cubic SnNiRhMn (F4̄3m), at 15 GPa
functional: DFT (PBE)
magnetic moment per atom: 1.02 μB/atom
experiment: SnNiRhMn (L2_1 Heusler, Fm-3m) at ambient pressure: saturation moment per atom = 1.01 μB

tetragonal CdKCsSe₂ (P4̄m2), constrained to the CsKMgSe₂ lattice
functional: DFT (PBEsol)
mean nearest-neighbour distance: 2.976 Å
mean distance d_avg of the 4 nearest atoms from the Cd site: 2.766 Å

trigonal ordered SnS₀.₅Se₀.₅Te (P3m1)
functional: DFT (LDA)
remark: doubtful: it includes the strain energy of another functional's geometry
formation enthalpy: -0.13 eV/atom

orthorhombic ordered Sn₀.₂₅Ge₀.₂₅Si₀.₅O₂ (Immm), at 9 GPa
functional: mBJ
electron effective mass: 0.38 m₀

In4AlAs5 (R3m)
functional: DFT (r2SCAN)
volume per atom: 27.3 Å3/atom

cubic NaLi₂As (Fm3̄m)
functional: DFT (PBEsol)
directional harmonic mean hole mass ⟨1/m_h*⟩⁻¹: 0.267 m₀
shear modulus (VRH average): 30.61 GPa
Hill Young's modulus E_H: 72.44 GPa
elastic stiffness coefficient c11: 66.90 GPa
elastic stiffness coefficient c12: 23.73 GPa

orthorhombic ordered In₀.₅Ga₀.₅P₀.₅As₀.₅ (Pmm2)
functional: DFT (PBEsol)
volume per atom: 24.0 Å3/atom

orthorhombic MoHfN (Pmn2₁)
functional: DFT (PBE)
DOS(E_F): 0.537 states/eV per atom